At the r²SCAN+rVV10 level, one N2 molecule on free-standing monolayer 1H-MoS2 with one Mo vacancy (at the transition state for passing through) (remark: the gas bonds to the opening on its way, and may stay there) shows a calculated gap between the filled and empty levels at Γ (in a periodic sheet of 80 atoms) of 0.53 eV.